r2SCAN+rVV10 predicts that Cl1 La1 Nb2 O7 Rb2 [P4/mmm] has a density of 4.77 g/cm³, an energy above competing phases of 12 meV/atom and a cohesive energy of 6.13 eV/atom.
PBE predicts that Sc2 Si3 Y3 [P6_3/mcm] has a density of 4.07 g/cm³, a cohesive energy of 5.06 eV/atom and a states at Fermi level of 0.70 per eV per atom.
r2SCAN gives Li1 Mn1 Ni1 Si1 [P4/nmm] a density of 5.30 g/cm³, an energy above competing phases of 69 meV/atom, a cohesive energy of 3.88 eV/atom and a states at Fermi level of 0.40 per eV per atom.
PBE gives Gd2 Hf1 N4 Ta1 [P2/m] a density of 11.75 g/cm³, an energy above competing phases of 21 meV/atom, a cohesive energy of 6.88 eV/atom and a states at Fermi level of 0.33 per eV per atom.
r2SCAN+U gives Bi2VO5 [I4mm] a density of 8.06 g/cm³ and an energy above competing phases of 69 meV/atom.
r2SCAN predicts that Mn3FeSb4 [P-3m1] has a density of 6.97 g/cm³, an energy above competing phases of 41 meV/atom, a cohesive energy of 3.20 eV/atom and a states at Fermi level of 0.67 per eV per atom.
r2SCAN gives Be2 Fe7 [R-3] a density of 6.98 g/cm³, an energy above competing phases of 83 meV/atom, a cohesive energy of 4.47 eV/atom and a states at Fermi level of 0.54 per eV per atom.
r2SCAN gives Na1 O6 Os2 [P2_1/m] a density of 7.56 g/cm³, an energy above competing phases of 27 meV/atom, a cohesive energy of 5.07 eV/atom and a states at Fermi level of 0.52 per eV per atom.
r2SCAN gives B6 Cs2 H6 [Fm-3m] a density of 2.55 g/cm³, an energy above competing phases of 28 meV/atom and a cohesive energy of 4.12 eV/atom.
PBEsol gives Al1 Ru3 Y2 [P6_3/mmc] a density of 8.05 g/cm³ and a states at Fermi level of 1.11 per eV per atom.
PBE gives Ba2 Bi1 O6 Y1 [C2/m] a density of 6.83 g/cm³ and a cohesive energy of 5.34 eV/atom.
r2SCAN+rVV10 predicts that As2 Hg3 O6 [P-31m] has a density of 6.70 g/cm³, an energy above competing phases of 49 meV/atom and a cohesive energy of 3.26 eV/atom.